{"formula": "F-modified TiN(100) (16.8 F nm⁻² added to the bare surface)", "case": "recoil ejection of F from the surface, kick along the outward normal to the F atom, which has 1 F-Ti bond to the surface and is outermost, 0.71 nm² cell at 0 K, one trajectory after a recoil of 6.123 eV", "xc": "r²SCAN molecular dynamics", "remark": "the fragment may still share charge with the slab where its flight was stopped", "rise of the F (at 7.14 fs) [Å]": 0.53, "rise of the F (at 15.72 fs) [Å]": 1.06, "rise of the F (at 24.42 fs) [Å]": 1.51, "rise of the F (at 36.8 fs) [Å]": 2.04, "rise of the F (at 50.74 fs) [Å]": 2.58}